- Sc4ZrN5 in Immm: r²SCAN 300 K resistivity of 8-nm-wide square nanowires from r2SCAN, corrected for spin-orbit interaction where applicable 29.0 micro-ohm cm, Drude momentum relaxation time of electrons at 300 K in r2SCAN, with any spin-orbit coupling correction included 17.2 fs, phonon-limited resistivity at 77 K from the Ziman formula (r2SCAN, including any spin-orbit correction) 0.56 micro-ohm cm, plasma frequency (r2SCAN, with any SOC correction) 4.23 eV, d ln ρ_e-ph/dT at T = 300 K (r2SCAN, SOC-corrected where applicable) 0.519 % per K, ρ_max/ρ_min over directions (r2SCAN, SOC-corrected where applicable) 1.61
- ScTi2N3 in P-3m1, spin-orbit: if heavy: r²SCAN 300 K resistivity of 8-nm-wide square nanowires from r2SCAN, corrected for spin-orbit interaction where applicable 34.9 micro-ohm cm
- Sc4InN3 in P6_3/mmc: r²SCAN 300 K resistivity of 8-nm-wide square nanowires from r2SCAN, corrected for spin-orbit interaction where applicable 21.4 micro-ohm cm, Drude momentum relaxation time of electrons at 300 K in r2SCAN, with any spin-orbit coupling correction included 21.2 fs, phonon-limited resistivity at 77 K from the Ziman formula (r2SCAN, including any spin-orbit correction) 1.89 micro-ohm cm, plasma frequency (r2SCAN, with any SOC correction) 3.84 eV, phonon-limited temperature coefficient of resistivity α (300 K) 0.419 % per K, ρ_max/ρ_min over directions (r2SCAN, SOC-corrected where applicable) 20.78
- V2PdN in P6_3/mmc: r²SCAN 300 K resistivity of 8-nm-wide square nanowires from r2SCAN, corrected for spin-orbit interaction where applicable 31.0 micro-ohm cm, Drude momentum relaxation time of electrons at 300 K in r2SCAN, with any spin-orbit coupling correction included 11.4 fs, phonon-limited resistivity at 77 K from the Ziman formula (r2SCAN, including any spin-orbit correction) 2.13 micro-ohm cm, plasma frequency (r2SCAN, with any SOC correction) 4.50 eV, d ln ρ_e-ph/dT at T = 300 K (r2SCAN, SOC-corrected where applicable) 0.408 % per K, ρ_max/ρ_min over directions (r2SCAN, SOC-corrected where applicable) 1.17
- Ag2Cd in C2/c, spin-orbit: if heavy: r²SCAN 300 K resistivity of 8-nm-wide square nanowires from r2SCAN, corrected for spin-orbit interaction where applicable 15.8 micro-ohm cm
- LaYAl4 in F-43m: r²SCAN 300 K resistivity of 8-nm-wide square nanowires from r2SCAN, corrected for spin-orbit interaction where applicable 93.6 micro-ohm cm, Drude momentum relaxation time of electrons at 300 K in r2SCAN, with any spin-orbit coupling correction included 5.6 fs, phonon-limited resistivity at 77 K from the Ziman formula (r2SCAN, including any spin-orbit correction) 9.69 micro-ohm cm, plasma frequency (r2SCAN, with any SOC correction) 3.57 eV, d ln ρ_e-ph/dT at T = 300 K (r2SCAN, SOC-corrected where applicable) 0.371 % per K, resistivity anisotropy ρ_max/ρ_min 1.00
- Ag8In in I4/mmm: r²SCAN 300 K resistivity of 8-nm-wide square nanowires from r2SCAN, corrected for spin-orbit interaction where applicable 13.4 micro-ohm cm, Drude momentum relaxation time of electrons at 300 K in r2SCAN, with any spin-orbit coupling correction included 19.0 fs, Ziman resistivity ρ_e-ph at T = 77 K 0.87 micro-ohm cm, plasma frequency (r2SCAN, with any SOC correction) 7.82 eV, d ln ρ_e-ph/dT at T = 300 K (r2SCAN, SOC-corrected where applicable) 0.345 % per K, ρ_max/ρ_min over directions (r2SCAN, SOC-corrected where applicable) 1.08
- YZr3N4 in Pm-3m: r²SCAN 300 K resistivity of 8-nm-wide square nanowires from r2SCAN, corrected for spin-orbit interaction where applicable 24.9 micro-ohm cm, Drude momentum relaxation time of electrons at 300 K in r2SCAN, with any spin-orbit coupling correction included 5.3 fs, Ziman resistivity ρ_e-ph at T = 77 K 1.59 micro-ohm cm, plasma frequency (r2SCAN, with any SOC correction) 7.42 eV, d ln ρ_e-ph/dT at T = 300 K (r2SCAN, SOC-corrected where applicable) 0.423 % per K, ρ_max/ρ_min over directions (r2SCAN, SOC-corrected where applicable) 1.00
- AlTi3N2 MAX phase, spin-orbit: if heavy: r²SCAN 300 K resistivity of 8-nm-wide square nanowires from r2SCAN, corrected for spin-orbit interaction where applicable 78.8 micro-ohm cm
- RuO3 in P6_322: r²SCAN 300 K resistivity of 8-nm-wide square nanowires from r2SCAN, corrected for spin-orbit interaction where applicable 37.7 micro-ohm cm, Drude momentum relaxation time of electrons at 300 K in r2SCAN, with any spin-orbit coupling correction included 21.6 fs, Ziman resistivity ρ_e-ph at T = 77 K 1.75 micro-ohm cm, plasma frequency (r2SCAN, with any SOC correction) 2.42 eV, d ln ρ_e-ph/dT at T = 300 K (r2SCAN, SOC-corrected where applicable) 0.515 % per K, ρ_max/ρ_min over directions (r2SCAN, SOC-corrected where applicable) 2.50
- ScZr4N4 in I4/m: r²SCAN 300 K resistivity of 8-nm-wide square nanowires from r2SCAN, corrected for spin-orbit interaction where applicable 38.2 micro-ohm cm, Drude momentum relaxation time of electrons at 300 K in r2SCAN, with any spin-orbit coupling correction included 8.1 fs, phonon-limited resistivity at 77 K from the Ziman formula (r2SCAN, including any spin-orbit correction) 2.53 micro-ohm cm, plasma frequency (r2SCAN, with any SOC correction) 4.17 eV, phonon-limited temperature coefficient of resistivity α (300 K) 0.450 % per K, ρ_max/ρ_min over directions (r2SCAN, SOC-corrected where applicable) 1.58
- Sc3GeS2 in P-3m1, spin-orbit: if heavy: r²SCAN 300 K resistivity of 8-nm-wide square nanowires from r2SCAN, corrected for spin-orbit interaction where applicable 57.1 micro-ohm cm
- Sc5Al2O2 in Imma: r²SCAN 300 K resistivity of 8-nm-wide square nanowires from r2SCAN, corrected for spin-orbit interaction where applicable 95.9 micro-ohm cm, Drude momentum relaxation time of electrons at 300 K in r2SCAN, with any spin-orbit coupling correction included 13.3 fs, Ziman resistivity ρ_e-ph at T = 77 K 16.05 micro-ohm cm, plasma frequency (r2SCAN, with any SOC correction) 1.79 eV, d ln ρ_e-ph/dT at T = 300 K (r2SCAN, SOC-corrected where applicable) 0.382 % per K, ρ_max/ρ_min over directions (r2SCAN, SOC-corrected where applicable) 3.65
- Zr4CN3 in R-3m: r²SCAN 300 K resistivity of 8-nm-wide square nanowires from r2SCAN, corrected for spin-orbit interaction where applicable 26.2 micro-ohm cm, Drude momentum relaxation time of electrons at 300 K in r2SCAN, with any spin-orbit coupling correction included 5.9 fs, Ziman resistivity ρ_e-ph at T = 77 K 1.47 micro-ohm cm, plasma frequency (r2SCAN, with any SOC correction) 6.98 eV, d ln ρ_e-ph/dT at T = 300 K (r2SCAN, SOC-corrected where applicable) 0.437 % per K, ρ_max/ρ_min over directions (r2SCAN, SOC-corrected where applicable) 1.29
- Sc3Ni2Zn3 in P-62m: r²SCAN 300 K resistivity of 8-nm-wide square nanowires from r2SCAN, corrected for spin-orbit interaction where applicable 36.5 micro-ohm cm, Drude momentum relaxation time of electrons at 300 K in r2SCAN, with any spin-orbit coupling correction included 7.2 fs, phonon-limited resistivity at 77 K from the Ziman formula (r2SCAN, including any spin-orbit correction) 8.03 micro-ohm cm, plasma frequency (r2SCAN, with any SOC correction) 3.76 eV, d ln ρ_e-ph/dT at T = 300 K (r2SCAN, SOC-corrected where applicable) 0.359 % per K, ρ_max/ρ_min over directions (r2SCAN, SOC-corrected where applicable) 2.09
- Nb7Mo5 in Cmmm: r²SCAN 300 K resistivity of 8-nm-wide square nanowires from r2SCAN, corrected for spin-orbit interaction where applicable 14.8 micro-ohm cm, Drude momentum relaxation time of electrons at 300 K in r2SCAN, with any spin-orbit coupling correction included 11.0 fs, phonon-limited resistivity at 77 K from the Ziman formula (r2SCAN, including any spin-orbit correction) 1.03 micro-ohm cm, plasma frequency (r2SCAN, with any SOC correction) 7.44 eV, d ln ρ_e-ph/dT at T = 300 K (r2SCAN, SOC-corrected where applicable) 0.372 % per K, resistivity anisotropy ρ_max/ρ_min 1.47